At the DD-PBE0 on r2SCAN+rVV10 geometries level, a perovskite-type BaTiO₃/BaZrO₃ superlattice with (001) interfaces (1/1 period, free-standing, space group No. 38 (Amm2)) (remark: not checked against measurements) shows a calculated Eg of 4.54 eV.